Simulation summary

- isolated slab with 8 metal-atom layers built from bulk P21/c ZrO2 in the (-101) orientation, with 1 adsorbed HCl per face in a 35 Å² surface unit cell: LDA on r²SCAN+rVV10 geometries (remark: not checked against measurements) surface energy (mean of both faces, relative to the crystal and free HCl at 0 K) 0.56 J/m², ΔE vs. bulk m-phase (P21/c) and free HCl at 0 K 154.6 meV per cation, [E(slab + n HCl) − E(bare slab) − n E(HCl)]/n -2.113 eV
- a free-standing (110) film of 8 cation layers cut from polar orthorhombic (Pca21) HfO2, polar axis c, with 2 H2O taken up on each face per 36 Å² cell: r²SCAN+rVV10 (remark: this method missed its lab check) surface energy (mean of both faces, relative to the crystal and free H2O at 0 K) 0.22 J/m², [E(slab + n H2O) − E(bare slab) − n E(H2O)]/n -2.115 eV